Calculated properties

Within MACE-MPA-0 (machine-learned potential), Ta<sub>6</sub>TiSiC<sub>4</sub> (space group P-6m2) is found to have a mean atomic volume of 13 Å³ per atom.
Within MACE-MPA-0 (machine-learned potential), Zr<sub>2</sub>GeSiO<sub>8</sub> (space group C2) is found to have a mean atomic volume of 25 Å³ per atom.